First-principles data

HSE06 hybrid DFT predicts that the Hf_{Si}–Hf_{Si} pair in quartz (SiO2) (P3_221, no. 154) (q = +1, S = 1/2, approximately C1 symmetry) has a net spin on all the Hf atoms of -0.02 electrons, a net spin on all the O atoms of 1.02 electrons and a net spin on all the Si atoms of 0.00 electrons. DFT (PBEsol) predicts that the band of the Mo-O stretch of O bonded to Mo (one mode per cell) at the reacting site after the step MoO2Cl2 → MoO2Cl* + Cl* on bare anatase TiO2(101) (1.2 nm² supercell) (remark: the product may have lower forms) has a mean length of the stretching bonds of 1.673 Å. r2SCAN+rVV10 gives a Ga dangling bond (backed by three As) near the interface of HfO2 on GaAs(110) (1.0 Å into the GaAs from interface 1, the upper (110) face of GaAs against HfO2, total charge 0, reaction: Ga• + H2 → Ga-H + H) (remark: one path at one site in one model; not checked against measurements) a reaction energy from separated reactants to separated products of 1.48 eV. r2SCAN with semicore states predicts that an O atom (bonded to 1 Ga and 2 Zn at 1.81 to 1.96 Å) in a-GaZnO (Ga:Zn = 5:1) (defect-free quenched configuration #6) (remark: such values missed their lab check; a learned potential made the glass) has a quadrupole coupling C_Q of ¹⁷O of 5.34 MHz. DFT (PBEsol) predicts that Zr diffusion along the (10-12)[1-210] symmetric tilt grain boundary in hcp Ru (remark: the same calculation in r2SCAN missed its lab check) has a segregation energy from its most stable site in bulk Ru (negative if bound) of -1.05 eV. DD-r2SCAN predicts that Ti on Si's site next to a vacancy of C in 4H-SiC (P63mc) (in its lowest form at each charge) (remark: not checked against measurements) has a relaxation volume (charge +2, Fermi level at the valence band top) of 1.6 Å³, a relaxation volume (charge +2, Fermi level at the conduction band bottom) of 2.6 Å³, a slope of the formation energy with tensile biaxial strain in the (001) plane (charge +2, Fermi level at the valence band top) of -160 meV/%, a slope of the formation energy with tensile strain under uniaxial stress along [100] (charge +2, Fermi level at the valence band top, minimum over orientations) of -82 meV/% and a slope of the formation energy with tensile strain under uniaxial stress along [100] (charge +2, Fermi level at the valence band top, maximum over orientations) of -27 meV/%. r2SCAN ΔSCF on r2SCAN+rVV10 geometries gives an N atom (bonded to 2 C and Hf; one of 2 alike) of intact adsorbed Hf(NMe2)4 on GaAs(110) (clean surface) (surface concentration Γ = 0.74 nm⁻²) (remark: its lab check passed, but had no case like this) a core-level N 1s binding energy (from the vacuum level of the adsorbate-free surface, calibrated to one measured line) of 403.15 eV. ωB97M-V//r2SCAN+rVV10 gives the reaction OH* + AcOH → OAc* + H2O (surface group's replacement) on wurtzite ZnO(0001) with a bridging hydroxyl coverage of 5.6 OH/nm² (surface cell area 1.08 nm²) (remark: not checked against measurements; the polar slab has an unscreened field; the product isn't quite the equation's) a reaction energy (from the separated reactants to the separated products) of -0.96 eV, a reaction energy (from the separated reactants to the adsorbed products, before desorption) of -2.06 eV and a desorption energy of the gaseous product of 1.10 eV.